Calculated properties

PBEsol run on Hf8Ru3Pd [P4/mmm] (remark: doubtful) finished: single-crystal elastic constant C12 = 98.30 GPa
HSE06 run on Nb₂SbO₇F [Cmmm, orthorhombic], (001) biaxial strain, ε = +1.5% finished: a-axis lattice constant = 6.519 angstrom, lattice parameter b = 10.86 angstrom, unit-cell parameter c = 3.793 angstrom, density = 5.426 g/cm^3, average nearest-neighbor distance = 1.968 angstrom, smallest first-neighbour distance of fluorine = 2.139 angstrom
SCAN+rVV10 run on tetragonal perovskite strontium hafnate finished: directionally averaged hole effective mass (harmonic mean) = 2.148 mₑ
r2SCAN run on Rh₆NiPt [Cmmm, orthorhombic] finished: enthalpy of formation = 0.0 eV per atom
HSE06 run on CsKRhF6 [P3m1] finished: magnetic moment = 0.1 μB per atom
r2SCAN run on CoZr₄N₅ [I4/m, tetragonal] (remark: not the ground state) finished: magnetic moment = 0.2 μB per atom
PBEsol+D3 run on Ga2TeSe [P3m1] finished: average volume per atom = 26 Å3/atom
r2SCAN+rVV10 run on SnBiS [C2/m, monoclinic], at a pressure of 6 GPa finished: maximum distance from Sn to its first-shell neighbors = 2.414 angstrom, (V − V0)/V0 = -12.96 %
PBEsol run on Sr₃ZrFeRuO₉ [P3m1, trigonal] finished: D(E) averaged from about 0.4 eV below to about 0.4 eV above EF = 0.280 states/eV per atom, spin polarization near the Fermi level = -36.09 %, maximum local spin moment = 1.418 μB
WC run on FeCo₂NiPd [P1̄, triclinic], P1̄ chemical order, 80% hetero-pairs finished: D(E) averaged from about 0.4 eV below to about 0.4 eV above EF = 1.014 states/eV per atom, spin polarization near the Fermi level = -60.46 %, maximum local spin moment = 2.638 μB
r2SCAN run on Co₃CuSe₄S₄ [C2/m, monoclinic], under +4.5% shear between [010] and [100] finished: D(E) averaged from about 0.4 eV below to about 0.4 eV above EF = 0.473 states/eV per atom, strain energy Es = 2.968 meV atom⁻¹, shear stress τ = 1.228 GPa
r2SCAN run on CoRh₃As₄P₄ [P1, triclinic] finished: electron effective mass m* = 1.02 mₑ
MACE-MPA-0 (machine-learned potential) run on TiMoCo₄Ag₂ [P4̄m2, tetragonal] (remark: without LO-TO splitting) finished: ω_max(Γ) = 251 cm⁻¹
r2SCAN run on BaPt3Cu2 [P6/mmm] finished: single-crystal elastic constant C33 = 236.3 GPa, single-crystal elastic constant C44 = 59.07 GPa, Poisson's ratio νH in the Hill approximation = 0.307, longitudinal sound velocity vl (polycrystalline) = 4.124 km s⁻¹, aggregate shear-wave velocity VS = 2.176 km s⁻¹, Debye temperature derived from elastic moduli = 276.2 K
LDA run on Y₃Co₇Ni₂ [R3̄m, rhombohedral] finished: calculated electronic band gap = 0.0 eV
r2SCAN+D4 run on AlB2N3 [P63mc] finished: average volume per atom = 7 Å3/atom